Simulation summary

| Formula | Symmetry | Case | Functional | Remark | Result |
|---|---|---|---|---|---|
| amorphous 1:3:6 indium-gallium-zinc oxide | - | O atom (bonded to 1 Ga and 2 Zn at 1.80 to 1.94 Å), defect-free, quenched sample 7 | HSE06 on r²SCAN geometries | such values missed their lab check; a learned potential made the glass | ¹⁷O quadrupolar coupling constant C_Q 5.24 MHz |
| alpha-quartz SiO2 | P3221 | Hf on Si's site next to Mg on Si's site, in its lowest form at each charge | DFT (r2SCAN) | the pair may not be bound; not checked against measurements | ε(−/2−) − Ev 2.80 eV |
| reaction TiCpCl3* → Ti(cyclo[CCHCHCHCH])Cl3* + H* on Al-terminated Al3Ti(110) precovered with 7.1 CH3 per nm² | - | 1.4 nm² cell | rev-vdW-DF2 | this method missed its lab check on clean surfaces' barriers; the layer has a lower arrangement that the search missed; the search may have missed a lower arrangement of the layer; the layer is metastable; it binds differently on the clean surface | difference in gas-referenced transition-state energy between the covered and clean surfaces (covered − clean) 1.57 eV |
| the gas-phase protolysis Ru(NH2)F4 + NH3 → Ru(NH2)2F3 + HF | - | - | ωB97X-D3(BJ) | - | activation entropy at 298 K and 1 bar relative to the separated reactants on the doublet surface -159.7 J/(mol K); ZPVE term in the enthalpy barrier for the doublet channel with respect to infinitely separated reactants 1.1 kJ/mol |
| 4H-SiC | - | complex of a F interstitial and Cl at the C position, on the hexagonal site of C, net spin 0 μB at charge 0 and 1 μB at charge -1, in a metastable form at charge 0 | hybrid DFT (HSE06) | a lower electronic state was found; such values missed their lab check | FWHM at 0 K of the luminescence from hole capture by a centre of charge -1 0.37 eV |
| reaction HfCp2N* → HfCp2* + N* on Hf/N-terminated HfN(100) | - | - | harmonic transition-state theory on optB88-vdW//rev-vdW-DF2 | the same calculation in rev-vdW-DF2 missed its lab check on barriers; an adsorbate's ring lies on the surface, and has nearly left its metal; the barrier may be far too high, as the path may not begin at the reactant's lowest pose | log10 of the forward rate coefficient in s⁻¹ at 200 °C -17.2; log10 of the forward rate coefficient in s⁻¹ at 300 °C -12.0; log10 of the forward rate coefficient in s⁻¹ at 400 °C -8.4 |
| V_O defect in the interface region of HfSiO₄ on Si(001) | - | 5.6 Å into the amorphous HfSiO4 from interface 1, the upper (001) face of Si against HfSiO4, at a site bonded to 1 Hf + 1 Si | hybrid DFT (HSE06) | one site in one model; a metastable level; not converged with the cell's size; a lower structure may be missing; this method missed its lab check; includes rebonding | mass-weighted displacement ΔQ between charge states +2 and +1 19.7 amu^½ Å |
| amorphous In-Zn oxide (In:Zn = 2:1) | - | O atom (bonded to 4 In; 3.46 Å from the defect) (the lower in coupling of 2 such) at an O vacancy (charge 0; the missing O was bonded to 2 In and 1 Zn; nearest metals In at 1.5 Å, In at 1.9 Å, Zn at 2.1 Å, Zn at 3.6 Å and In at 3.6 Å) | LAK on r²SCAN geometries | such values missed their lab check; a learned potential made the glass; includes a lasting rearrangement of the glass | ¹⁷O quadrupolar coupling constant C_Q -2.64 MHz |
| reaction (Cp)* → cyclo[CCHCHCHCH]* + H* on Si-terminated PtSi(011) (axes b < a < c) precovered with 15.8 Si per nm² | - | 1.58 nm² cell | optB88-vdW//rev-vdW-DF2 | the same calculation in rev-vdW-DF2 missed its lab check on clean surfaces' barriers; the surface itself rearranges; the layer rearranges into a lower form than its reference; an adsorbed state may be short-lived; the search may have missed a lower arrangement of the layer | reverse activation barrier from the separately adsorbed products 1.83 eV |
| Sr and Hf co-doped wurtzite AlN (25% and 25% of cation sites, respectively) | - | stress-free, one quasi-random Al24Sr12Hf12N48 cell, uniform polarization reversal through the layered hexagonal structure | r²SCAN+rVV10 | not checked against measurements | barrier height for polarization switching 186.7 meV per formula unit; energy offset of the reversed-polarization state from the starting state, without dopant migration -4.2 meV per formula unit; ferroelectric polarization Ps along c, half of the total reversal 2P_s 97.4 μC/cm2 |
| oxidation of the Si–Ge bond in SiH(GeH₃)(OH)-GeH₃ (a cluster model of SiGe) by aqueous H₂O₂ in the presence of HCl | - | 3 further explicit waters, etchant at 1 mol/L, its parts already together, multistep oxidation | LC-ωPBE-D3(BJ)/SMD//B3LYP-D4 | this method missed its lab check | ΔG of the reactant complex vs. separated reactants (25 °C) 16.0 kJ/mol; Gibbs free energy difference ΔG at 25 °C of transition state 1 (Si-O formation accompanied by H transfer) with respect to the sum of the isolated reactants 41.2 kJ/mol; ΔG(INT) vs. separated reactants (adduct, 25 °C) 39.8 kJ/mol; Gibbs free energy of TS2 (Ge–O bond formation, Si–Ge and O–O bond cleavage, H transfer) relative to the separated reactants at 25 °C 111.6 kJ/mol; Gibbs free energy of the product complex relative to the separated reactants at 25 °C -445.3 kJ/mol |
| h-BN | P6₃/mmc, no. 194 | complex of C at the N position and C at the B position, at the measured lattice, charge -1, spin 1/2, about C2v symmetry, nucleus: B with 3 N at 1.44 to 1.45 Å, 2.49 Å from the atom with the most spin, mean of 2 alike | PBEsol on HSE06 geometries | - | isotropic ¹¹B hyperfine coupling constant 2.03 MHz; b(¹¹B) (A∥ = a + 2b) 2.18 MHz; e²qQ/h for ¹¹B 3.17 MHz; ∫(ρ↑ − ρ↓) dV over the atom's Voronoi cell 0.033 electrons |
| amorphous 2:1:3 indium-gallium-zinc oxide | - | O atom (of a hydroxyl; neighbours Zn at 2.01 Å (which has 4 O), In at 2.24 Å (4 O); H at 0.977 Å; 0.98 Å from the defect) at interstitial H (charge -1; as a hydroxyl; nearest metals Zn at 2.5 Å, In at 2.7 Å, Zn at 2.7 Å, Zn at 2.8 Å and In at 3.1 Å) | HSE06 on r²SCAN geometries | such values missed their lab check; a learned potential made the glass; metals trap two of the electrons, and in HSE06 such forms are almost never as stable as charge +1; includes a lasting rearrangement of the glass | ¹⁷O quadrupolar coupling constant C_Q -5.64 MHz; quadrupolar asymmetry 0.05 |
| monoclinic HfO₂ | - | complex of S at the O position and Mg at the Hf position, charge +1, spin 1/2, on the O site with 3 Hf at a mean 2.08 Å, about C1 symmetry, nucleus: O with 3 Hf at 2.07 to 2.13 Å and 1 S at 2.36 Å, 2.36 Å from the atom with the most spin | hybrid DFT (HSE06) | this charge is never the stable one | ¹⁷O principal hyperfine coupling constant (smallest in magnitude) -5.65 MHz; principal component of A(¹⁷O) with the second-largest magnitude -6.49 MHz; largest-magnitude principal value of the ¹⁷O hyperfine tensor -36.0 MHz; core spin-polarisation contribution to A_iso(¹⁷O) 7.67 MHz |
| ordered In₀.₂₅Al₀.₇₅P | P4̄3m, no. 215 | Zr at the In position, an ordered alloy | r²SCAN with HSE06 band edges + a polaron self-interaction correction | such peaks were too low in GaN; this method missed its lab check on levels | emission peak energy for radiative hole capture in charge state 0 1.52 eV |
| Al substituting for Mo at the coincidence interface of tetragonal MoSi₂(110) with bcc Ta(110) | - | one solute atom per 1.06 nm², matched at 3:7 surface cells, rotated by 24.7°, Ta strained by 1.4% and -3.1% | DFT (r2SCAN) | this method missed its lab check; an idealized interface, with no sites tried inside the Ta; the conductor would break within itself first | Rice-Wang strengthening energy per solute atom (positive = strengthening, negative = embrittling), solute remaining on the Ta surface -0.42 eV; ΔW_sep (solute on the Ta fracture surface) -0.06 J/m² |